{"compound": "near-interface H interstitial in the m-ZrO2(001)/a-SiO2 stack", "system": "0.4 Å into the amorphous SiO2 from interface 1, bonded to 1 O at charge +1, bonded to 2 Zr at charge -1", "method": "HSE06", "remark": "one site in one model; a metastable level; the H stays a proton, with its electrons on the stack's own atoms; this method missed its lab check", "vertical level above valence band of monoclinic ZrO2 (charge 0 to +1) [eV]": 4.01, "relaxation energy after the vertical transition (charge 0 to +1) [eV]": 1.01, "mass-weighted displacement ΔQ between the charge states (+1/0) [amu^½ Å]": 2.5}